Relaxed structures from a DFT study of interstitial Ni at the 30° Shockley partial in Ge (Fd-3m)

They can include metastable forms and reference structures, such as a clean host or a free molecule. Learned potentials proposed many of the starting structures, and made any amorphous part.

The defect in the dipole's cell (Ge576Ni, charge +2), relaxed in r2SCAN:
577
Lattice="21.4749 -19.7064 0.976 20.3655 19.7064 -0.8394 0 0 16.0607" pbc="T T T"
Ge 12.511 9.423 -0.344
Ge 28.77 10.252 -0.281
Ge 17.222 6.141 -0.167
Ge 26.494 6.962 -0.192
Ge 19.522 9.416 -0.153
Ge 26.47 9.414 -0.202
Ge 14.85 10.233 -0.222
Ge 21.841 10.233 -0.151
Ge 14.876 12.705 -0.195
Ge 21.941 2.863 -0.057
Ge 17.277 3.682 -0.097
Ge 24.246 3.686 -0.084
Ge 24.187 6.142 -0.14
Ge 19.543 6.956 -0.138
Ge 21.85 12.694 -0.118
Ge 17.215 13.516 -0.128
Ge 24.164 13.514 -0.147
Ge 24.204 15.973 -0.075
Ge 17.277 15.979 -0.046
Ge 19.616 16.809 -0.024
Ge 19.746 -0.414 0.084
Ge 15.197 0.405 0.072
Ge 22.046 0.406 0.06
Ge 12.931 -0.427 0.153
Ge 12.966 -2.898 0.287
Ge 26.89 -2.863 0.261
Ge 29.328 -6.947 0.42
Ge 31.665 -3.594 0.448
Ge 10.744 -6.299 0.463
Ge 31.663 -6.09 0.519
Ge 10.736 -3.892 0.459
Ge 8.407 -7.021 0.582
Ge 6.139 -2.893 0.699
Ge 34.037 -2.832 0.857
Ge 6.205 -0.408 0.875
Ge 3.948 0.431 0.98
Ge 41.298 -0.425 1.12
Ge 39.013 0.417 1.193
Ge 4.234 2.889 1.211
Ge 6.601 3.691 1.282
Ge 34.266 -0.391 1.372
Ge 6.648 6.158 1.371
Ge 34.565 3.771 1.518
Ge 34.586 6.211 1.557
Ge 8.996 6.942 1.579
Ge 11.345 10.268 1.635
Ge 32.261 2.995 1.728
Ge 13.709 6.137 1.742
Ge 29.959 7.01 1.677
Ge 29.942 9.45 1.697
Ge 9.597 -0.65 1.791
Ge 11.431 2.812 1.751
Ge 13.752 3.671 1.829
Ge 27.666 6.156 1.805
Ge 16.038 6.955 1.822
Ge 16.026 9.419 1.798
Ge 18.353 10.235 1.849
Ge 25.311 10.227 1.816
Ge 25.31 12.679 1.842
Ge 18.457 2.862 1.935
Ge 25.418 2.868 1.924
Ge 20.77 3.68 1.94
Ge 27.713 3.701 1.86
Ge 20.71 6.139 1.88
Ge 23.024 6.954 1.868
Ge 22.999 9.411 1.854
Ge 18.37 12.699 1.884
Ge 20.695 13.517 1.898
Ge 30.094 -0.393 2.017
Ge 25.554 0.411 2.014
Ge 20.749 15.978 1.979
Ge 23.071 16.808 1.954
Ge 16.284 -0.418 2.133
Ge 23.253 -0.414 2.057
Ge 11.746 0.386 2.134
Ge 18.586 0.406 2.09
Ge 18.768 -16.814 2.212
Ge 21.088 -15.984 2.183
Ge 21.065 -3.687 2.208
Ge 16.419 -2.875 2.227
Ge 23.377 -2.871 2.209
Ge 21.142 -13.524 2.261
Ge 16.527 -12.682 2.323
Ge 23.467 -12.706 2.271
Ge 16.526 -10.231 2.344
Ge 23.484 -10.243 2.302
Ge 18.838 -9.416 2.301
Ge 25.812 -9.431 2.346
Ge 18.814 -6.96 2.285
Ge 25.799 -6.966 2.322
Ge 21.127 -6.145 2.271
Ge 14.125 -3.707 2.294
Ge 28.082 -3.68 2.311
Ge 14.171 -6.162 2.352
Ge 28.127 -6.147 2.4
Ge 9.578 -3.005 2.432
Ge 30.402 -2.822 2.382
Ge 32.244 0.639 2.372
Ge 30.491 -10.279 2.508
Ge 11.893 -9.454 2.469
Ge 11.878 -7.016 2.485
Ge 32.84 -6.952 2.562
Ge 7.252 -6.217 2.609
Ge 7.274 -3.777 2.653
Ge 35.188 -6.167 2.775
Ge 35.233 -3.698 2.845
Ge 7.577 0.379 2.801
Ge 37.602 -2.898 2.944
Ge 2.832 -0.425 2.979
Ge 0.547 0.417 3.048
Ge 37.89 -0.441 3.188
Ge 35.631 0.392 3.308
Ge 7.799 2.826 3.272
Ge 35.699 2.88 3.47
Ge 10.173 6.081 3.622
Ge 33.432 7.009 3.584
Ge 10.17 3.585 3.685
Ge 31.102 3.882 3.701
Ge 31.093 6.289 3.698
Ge 12.508 6.936 3.721
Ge 12.511 9.419 3.672
Ge 28.787 10.236 3.735
Ge 17.215 6.137 3.847
Ge 26.505 6.967 3.821
Ge 26.475 9.42 3.813
Ge 14.849 10.232 3.793
Ge 14.87 12.702 3.82
Ge 14.946 2.855 3.881
Ge 28.87 2.89 3.865
Ge 17.27 3.676 3.92
Ge 24.255 3.682 3.931
Ge 24.198 6.141 3.874
Ge 19.536 6.956 3.878
Ge 19.519 9.419 3.861
Ge 21.84 10.234 3.864
Ge 21.854 12.696 3.895
Ge 17.206 13.515 3.895
Ge 24.173 13.514 3.865
Ge 24.223 15.975 3.934
Ge 28.905 0.42 3.995
Ge 21.95 2.863 3.958
Ge 17.262 15.978 3.981
Ge 19.599 16.806 4
Ge 19.794 -0.412 4.087
Ge 26.639 -0.414 4.074
Ge 15.072 0.402 4.121
Ge 22.095 0.407 4.064
Ge 22.221 -16.816 4.186
Ge 17.634 -15.981 4.241
Ge 24.559 -15.986 4.201
Ge 17.592 -3.692 4.234
Ge 24.552 -3.695 4.238
Ge 19.896 -2.87 4.205
Ge 12.763 -0.452 4.231
Ge 17.673 -13.522 4.309
Ge 24.621 -13.524 4.283
Ge 19.988 -12.701 4.276
Ge 26.96 -12.714 4.344
Ge 19.995 -10.24 4.306
Ge 22.314 -9.426 4.306
Ge 15.344 -6.968 4.348
Ge 22.292 -6.965 4.288
Ge 24.614 -6.154 4.313
Ge 17.651 -6.148 4.293
Ge 12.968 -2.9 4.31
Ge 26.864 -2.864 4.272
Ge 13.068 -10.263 4.442
Ge 26.985 -10.244 4.367
Ge 15.367 -9.419 4.36
Ge 29.33 -6.951 4.434
Ge 29.324 -9.434 4.486
Ge 10.695 -6.167 4.486
Ge 31.667 -6.1 4.528
Ge 10.678 -3.704 4.491
Ge 31.675 -3.606 4.454
Ge 8.403 -7.021 4.6
Ge 6.181 -2.924 4.704
Ge 34.064 -2.86 4.845
Ge 6.401 -0.457 4.821
Ge 4.098 0.409 4.944
Ge 32.311 0.627 4.939
Ge 41.227 -0.427 5.179
Ge 4.256 2.878 5.213
Ge 34.445 -0.437 5.293
Ge 38.939 0.413 5.259
Ge 6.615 3.68 5.277
Ge 6.656 6.15 5.375
Ge 34.588 3.763 5.5
Ge 32.291 2.981 5.609
Ge 34.595 6.205 5.566
Ge 9 6.937 5.589
Ge 29.955 7.012 5.745
Ge 29.942 9.452 5.74
Ge 11.341 10.263 5.65
Ge 11.4 2.794 5.782
Ge 13.734 3.651 5.85
Ge 13.697 6.123 5.762
Ge 27.661 6.158 5.828
Ge 16.031 6.943 5.838
Ge 16.025 9.408 5.809
Ge 25.309 10.224 5.831
Ge 30.256 -0.369 5.923
Ge 18.461 2.864 5.947
Ge 25.415 2.868 5.949
Ge 27.708 3.703 5.871
Ge 20.712 6.14 5.891
Ge 23.025 6.954 5.879
Ge 22.997 9.41 5.868
Ge 18.351 10.232 5.866
Ge 18.372 12.699 5.9
Ge 25.303 12.675 5.863
Ge 20.699 13.516 5.909
Ge 20.773 3.681 5.952
Ge 20.755 15.977 5.989
Ge 23.08 16.809 5.959
Ge 16.322 -0.418 6.098
Ge 23.227 -0.416 6.107
Ge 18.614 0.409 6.072
Ge 25.519 0.411 6.082
Ge 18.754 -16.819 6.235
Ge 21.076 -15.984 6.205
Ge 21.064 -3.689 6.227
Ge 16.424 -2.875 6.233
Ge 23.375 -2.873 6.229
Ge 21.135 -13.523 6.279
Ge 16.532 -12.684 6.329
Ge 23.46 -12.703 6.289
Ge 23.481 -10.24 6.318
Ge 18.839 -9.418 6.318
Ge 18.812 -6.961 6.305
Ge 25.802 -6.961 6.336
Ge 21.125 -6.147 6.29
Ge 14.131 -3.71 6.314
Ge 28.078 -3.668 6.311
Ge 11.572 0.36 6.255
Ge 16.527 -10.231 6.357
Ge 11.893 -9.457 6.448
Ge 25.811 -9.428 6.362
Ge 11.882 -7.02 6.444
Ge 14.176 -6.164 6.359
Ge 28.132 -6.139 6.409
Ge 30.4 -2.809 6.362
Ge 30.49 -10.284 6.521
Ge 32.829 -6.959 6.579
Ge 7.243 -6.222 6.63
Ge 9.545 -2.995 6.581
Ge 7.25 -3.784 6.702
Ge 35.175 -6.178 6.794
Ge 35.213 -3.711 6.854
Ge 2.9 -0.424 6.937
Ge 7.389 0.417 6.924
Ge 37.566 -2.888 6.963
Ge 0.611 0.418 7.018
Ge 37.733 -0.421 7.246
Ge 9.527 -0.644 7.254
Ge 7.762 2.848 7.306
Ge 35.424 0.405 7.428
Ge 35.656 2.883 7.497
Ge 10.163 6.084 7.642
Ge 33.429 7.025 7.584
Ge 10.151 3.592 7.707
Ge 31.166 3.691 7.703
Ge 31.142 6.157 7.706
Ge 12.502 6.934 7.738
Ge 12.509 9.417 7.686
Ge 26.494 6.961 7.84
Ge 26.469 9.414 7.829
Ge 14.852 10.219 7.804
Ge 28.77 10.253 7.75
Ge 14.883 12.686 7.821
Ge 14.96 2.854 7.893
Ge 28.873 2.891 7.875
Ge 17.277 3.684 7.933
Ge 24.246 3.685 7.948
Ge 17.221 6.143 7.863
Ge 24.187 6.141 7.891
Ge 19.542 6.957 7.892
Ge 19.521 9.418 7.877
Ge 21.84 10.233 7.88
Ge 21.848 12.695 7.912
Ge 17.21 13.527 7.907
Ge 24.162 13.514 7.882
Ge 29.081 0.444 7.953
Ge 21.942 2.862 7.974
Ge 17.257 15.998 7.985
Ge 24.201 15.973 7.954
Ge 19.606 16.811 8.006
Ge 19.746 -0.414 8.115
Ge 26.77 -0.411 8.06
Ge 15.196 0.405 8.103
Ge 22.047 0.405 8.092
Ge 22.236 -16.816 8.19
Ge 24.572 -15.989 8.203
Ge 19.889 -2.87 8.222
Ge 12.93 -0.427 8.184
Ge 17.608 -15.989 8.261
Ge 17.662 -13.525 8.325
Ge 24.627 -13.527 8.29
Ge 19.98 -12.705 8.294
Ge 19.996 -10.242 8.322
Ge 22.316 -9.425 8.322
Ge 22.299 -6.963 8.303
Ge 17.64 -6.146 8.31
Ge 24.622 -6.149 8.328
Ge 17.584 -3.688 8.251
Ge 24.564 -3.687 8.255
Ge 12.966 -2.898 8.318
Ge 26.886 -2.865 8.29
Ge 26.965 -12.725 8.353
Ge 26.983 -10.253 8.38
Ge 15.361 -9.424 8.374
Ge 15.333 -6.972 8.365
Ge 29.316 -6.961 8.449
Ge 31.601 -3.618 8.442
Ge 13.048 -10.236 8.452
Ge 29.318 -9.442 8.499
Ge 10.744 -6.299 8.492
Ge 31.647 -6.109 8.542
Ge 10.736 -3.892 8.489
Ge 8.406 -7.02 8.613
Ge 6.137 -2.893 8.729
Ge 33.964 -2.913 8.824
Ge 6.204 -0.408 8.905
Ge 3.946 0.43 9.009
Ge 41.29 -0.425 9.149
Ge 38.996 0.406 9.217
Ge 4.232 2.888 9.24
Ge 6.599 3.688 9.312
Ge 6.646 6.155 9.401
Ge 34.33 -0.507 9.485
Ge 34.546 3.799 9.507
Ge 34.581 6.235 9.575
Ge 8.993 6.936 9.61
Ge 29.96 7.01 9.707
Ge 29.942 9.45 9.727
Ge 11.337 10.255 9.665
Ge 9.597 -0.65 9.822
Ge 11.431 2.812 9.782
Ge 32.268 2.968 9.759
Ge 13.708 6.136 9.773
Ge 27.667 6.154 9.835
Ge 16.026 9.419 9.831
Ge 25.31 10.227 9.846
Ge 13.752 3.67 9.86
Ge 27.715 3.699 9.891
Ge 20.71 6.138 9.909
Ge 16.037 6.954 9.854
Ge 23.023 6.954 9.899
Ge 22.998 9.412 9.885
Ge 18.353 10.236 9.879
Ge 18.369 12.701 9.914
Ge 25.309 12.679 9.871
Ge 20.694 13.519 9.928
Ge 30.114 -0.39 10.045
Ge 25.558 0.409 10.048
Ge 18.456 2.863 9.965
Ge 25.42 2.867 9.955
Ge 20.77 3.68 9.97
Ge 20.746 15.98 10.007
Ge 23.068 16.808 9.983
Ge 23.256 -0.414 10.089
Ge 18.586 0.407 10.121
Ge 18.767 -16.822 10.235
Ge 21.087 -15.986 10.212
Ge 21.068 -3.686 10.239
Ge 23.381 -2.87 10.242
Ge 16.284 -0.417 10.163
Ge 11.745 0.386 10.164
Ge 21.142 -13.524 10.29
Ge 16.53 -12.68 10.347
Ge 23.467 -12.707 10.301
Ge 23.483 -10.243 10.333
Ge 18.84 -9.414 10.331
Ge 18.814 -6.958 10.314
Ge 21.129 -6.144 10.302
Ge 14.125 -3.707 10.323
Ge 28.076 -3.681 10.342
Ge 16.419 -2.874 10.257
Ge 16.527 -10.228 10.371
Ge 25.812 -9.432 10.376
Ge 25.799 -6.966 10.354
Ge 14.171 -6.162 10.381
Ge 28.127 -6.147 10.431
Ge 30.393 -2.821 10.401
Ge 32.291 0.602 10.394
Ge 30.485 -10.287 10.538
Ge 11.894 -9.456 10.492
Ge 11.879 -7.017 10.512
Ge 9.577 -3.006 10.463
Ge 32.824 -6.968 10.592
Ge 7.251 -6.217 10.639
Ge 7.273 -3.777 10.683
Ge 35.195 -6.257 10.818
Ge 35.124 -3.826 10.786
Ge 7.576 0.379 10.831
Ge 37.576 -2.911 10.988
Ge 2.83 -0.425 11.009
Ge 0.545 0.418 11.077
Ge 37.908 -0.415 11.246
Ge 7.799 2.826 11.303
Ni 35.617 -1.619 11.429
Ge 35.701 0.659 11.382
Ge 35.706 3.09 11.509
Ge 33.428 7.019 11.611
Ge 10.17 3.585 11.716
Ge 31.107 3.873 11.725
Ge 10.173 6.081 11.653
Ge 31.095 6.284 11.725
Ge 12.51 9.42 11.705
Ge 12.508 6.936 11.753
Ge 26.476 9.42 11.843
Ge 14.851 10.227 11.83
Ge 28.787 10.237 11.765
Ge 14.946 2.855 11.912
Ge 28.874 2.886 11.896
Ge 17.214 6.139 11.88
Ge 24.198 6.141 11.903
Ge 19.537 6.955 11.907
Ge 26.506 6.966 11.851
Ge 19.52 9.417 11.89
Ge 21.84 10.235 11.894
Ge 14.886 12.698 11.882
Ge 21.855 12.697 11.924
Ge 17.218 13.519 11.929
Ge 24.173 13.515 11.895
Ge 28.923 0.415 12.027
Ge 21.95 2.864 11.987
Ge 17.269 3.677 11.951
Ge 24.255 3.682 11.961
Ge 17.263 15.984 12.014
Ge 24.222 15.976 11.963
Ge 19.601 16.809 12.029
Ge 19.794 -0.412 12.117
Ge 26.652 -0.412 12.106
Ge 22.095 0.407 12.094
Ge 22.222 -16.815 12.215
Ge 24.56 -15.985 12.23
Ge 19.897 -2.869 12.236
Ge 15.072 0.402 12.151
Ge 17.683 -15.94 12.272
Ge 17.69 -13.488 12.34
Ge 24.623 -13.522 12.313
Ge 20.004 -12.683 12.307
Ge 20.003 -10.226 12.336
Ge 22.322 -9.418 12.336
Ge 22.297 -6.959 12.319
Ge 17.651 -6.147 12.323
Ge 24.619 -6.15 12.345
Ge 17.593 -3.691 12.264
Ge 24.561 -3.69 12.274
Ge 12.967 -2.9 12.34
Ge 26.876 -2.862 12.312
Ge 12.763 -0.453 12.262
Ge 26.962 -12.711 12.374
Ge 26.988 -10.24 12.398
Ge 15.368 -9.418 12.389
Ge 15.344 -6.967 12.377
Ge 13.066 -10.256 12.47
Ge 29.327 -9.428 12.517
Ge 29.337 -6.942 12.464
Ge 10.697 -6.17 12.516
Ge 10.678 -3.707 12.521
Ge 31.681 -3.583 12.471
Ge 8.403 -7.02 12.63
Ge 31.677 -6.082 12.559
Ge 6.181 -2.923 12.734
Ge 34.077 -2.863 12.87
Ge 6.401 -0.457 12.851
Ge 4.098 0.41 12.973
Ge 32.337 0.622 12.951
Ge 41.233 -0.426 13.211
Ge 4.256 2.879 13.244
Ge 34.492 -0.393 13.323
Ge 38.95 0.43 13.309
Ge 6.616 3.682 13.308
Ge 6.658 6.153 13.405
Ge 32.291 2.976 13.636
Ge 34.567 3.818 13.567
Ge 34.589 6.249 13.607
Ge 9.002 6.941 13.619
Ge 11.344 10.273 13.681
Ge 11.4 2.794 13.812
Ge 13.698 6.123 13.794
Ge 29.956 7.012 13.772
Ge 16.025 9.41 13.848
Ge 29.942 9.452 13.769
Ge 13.734 3.652 13.881
Ge 27.71 3.702 13.9
Ge 20.712 6.14 13.921
Ge 27.661 6.157 13.857
Ge 16.031 6.944 13.872
Ge 23.026 6.954 13.909
Ge 22.998 9.411 13.897
Ge 18.354 10.228 13.896
Ge 25.309 10.224 13.861
Ge 18.379 12.692 13.93
Ge 25.304 12.675 13.892
Ge 20.703 13.517 13.941
Ge 30.281 -0.368 13.958
Ge 18.461 2.864 13.977
Ge 25.416 2.868 13.978
Ge 20.773 3.681 13.982
Ge 20.761 15.979 14.017
Ge 23.085 16.809 13.99
Ge 16.322 -0.419 14.129
Ge 23.228 -0.415 14.136
Ge 18.614 0.408 14.102
Ge 25.521 0.411 14.11
Ge 21.085 -15.977 14.237
Ge 18.762 -16.804 14.278
Ge 21.141 -13.516 14.311
Ge 23.466 -12.698 14.321
Ge 23.486 -10.234 14.349
Ge 18.842 -9.412 14.349
Ge 18.813 -6.956 14.336
Ge 21.127 -6.144 14.321
Ge 14.131 -3.71 14.344
Ge 21.065 -3.686 14.258
Ge 16.424 -2.875 14.263
Ge 23.377 -2.871 14.26
Ge 11.572 0.36 14.286
Ge 16.537 -12.671 14.364
Ge 16.529 -10.222 14.389
Ge 25.816 -9.422 14.394
Ge 25.808 -6.956 14.367
Ge 14.177 -6.165 14.389
Ge 28.14 -6.132 14.441
Ge 28.103 -3.661 14.353
Ge 30.438 -2.804 14.412
Ge 11.895 -9.459 14.482
Ge 11.883 -7.022 14.476
Ge 30.493 -10.278 14.552
Ge 32.835 -6.946 14.612
Ge 9.545 -2.996 14.611
Ge 7.244 -6.222 14.66
Ge 7.25 -3.784 14.732
Ge 35.176 -6.154 14.837
Ge 35.223 -3.679 14.91
Ge 37.581 -2.882 15
Ge 2.904 -0.424 14.968
Ge 0.617 0.419 15.049
Ge 7.39 0.417 14.954
Ge 9.527 -0.644 15.284
Ge 37.752 -0.416 15.291
Ge 7.763 2.849 15.337
Ge 35.457 0.456 15.427
Ge 35.667 2.922 15.533
Ge 33.428 7.029 15.636
Ge 10.152 3.593 15.737
Ge 31.162 3.695 15.729
Ge 10.165 6.087 15.672
Ge 31.14 6.161 15.734
Ge 12.503 6.939 15.769
Ge 14.961 2.854 15.924
Ge 28.871 2.892 15.905
Ge 29.08 0.444 15.979
Ge 26.77 -0.409 16.088
Ge 22.24 -16.814 16.224
Ge 24.575 -15.986 16.235
Ge 17.62 -15.967 16.298
Ge 24.631 -13.524 16.322
Ge 19.986 -12.697 16.326
Ge 22.301 -6.96 16.334
Ge 17.64 -6.146 16.341
Ge 17.583 -3.688 16.281
Ge 24.567 -3.685 16.285
Ge 19.887 -2.87 16.252
Ge 17.668 -13.51 16.361
Ge 26.969 -12.719 16.384
Ge 19.999 -10.236 16.353
Ge 26.989 -10.247 16.411
Ge 15.362 -9.422 16.408
Ge 22.319 -9.421 16.353
Ge 15.333 -6.97 16.396
Ge 24.624 -6.146 16.358
Ge 13.048 -10.232 16.492
Ge 29.326 -9.431 16.531
